Simulation summary

| crystal | symmetry | case | theory | lowest Γ-point phonon frequency excluding acoustic modes (imaginary reported as negative) [1/cm] |
|---|---|---|---|---|
| Bi₄Sb₂S₃ | P3̄m1 | ε_biax = +2.25% in the (0001) plane | r²SCAN+D3(BJ) | -75.19 |